Crystal, Symmetry, Case, Method, Remark, Result
MoCu4, I4/mmm, -, DFT-HSE06, -, DOS within ~0.2 eV of EF 0.306 states/eV per atom
Sc2PtPd, -, "(110)-oriented slab, approx. thickness 9 Å, Ru instead of the outermost Pd", HISS+SOC, -, workfunction 3.94 eV
Rh5Zn, -, "(101) film, about 10 Å thick ({331} on the underlying cubic axes)", DFT (LDA), -, DOS within ~0.2 eV of EF 1.365 states/eV per atom
(010)-oriented SrHOBr surface, C2/m, 6.4 Å thick layer, MS1, -, electron affinity χ 1.32 eV
Mn2AlB2 MAB phase, -, "magnesium-on-aluminum substitution, on 1 of 5 sublattice sites", DFT-r2SCAN, -, lattice parameter along the a axis 2.861 Å; unit cell dimension b 11.16 Å; c-axis lattice parameter 2.835 Å; average of the 2 shortest interatomic distances from the doping site 2.316 Å; change in average atomic volume 1.636 %
Sr2ZnAsSb, Cmc21, -, DFT-HSE06, -, computed Eg 0.73 eV
NiPd3Au3In2, Cm, -, DFT-r2SCAN, -, bulk modulus 153 GPa
(100)-oriented Li2PbGeSe4 surface, I-42m, 3.4 Å thick layer, DFT-r2SCAN, -, VBM depth below vacuum 5.95 eV
RhCo, P4/mmm, "(101) surface, 10.5 Å film", DFT-PBEsol, -, surface formation energy 2.31 J/m^2
UFe3B2, P6/mmm, "neutral vacant iron site, calculated in a cell of 36 atoms", DFT-HSE06, -, DOS within ~0.4 eV of EF 0.242 states/eV per atom
DyAl3B4O12, R32, "neutral vacant oxygen site (site 1 of 3), calculated in a cell of 40 atoms", r2SCAN+SOC, -, total spin moment ms of the cell 9.914 Bohr magnetons; largest on-site spin moment 4.694 Bohr magnetons; magnitude of the largest atomic orbital magnetic moment 0.775 Bohr magnetons
(001)-oriented Sc2Pd2Ga surface, Immm, 11.5 Å thick layer, DFT-r2SCAN, -, workfunction 2.74 eV
WMoIrAg, -, "(001)-oriented slab, ≈10-Å-thick layer, indices in the ordered crystal's lattice basis", DFT (LDA), -, DOS within ~0.2 eV of EF 1.027 states/eV per atom
Ca3Mg7Ag4, C2/m, "indium-on-magnesium substitution (site 2 of 4), on 1 of 21 sublattice sites", SevenNet-l3i5 (machine-learned potential), -, substitution energy -0.32 eV
UV2O6, P-31m, "Nb substituting for V, 25% Nb", DFT-r2SCAN, doubtful, DOS within ~0.4 eV of EF 0.265 states/eV per atom; spin polarization ratio near the Fermi energy 99.18 %
chalcopyrite CdGeP2, -, "gold-on-germanium substitution, on 1 of 10 sublattice sites", BLYP, doubtful: it includes the strain energy of another functional's geometry, substitution energy 1.56 eV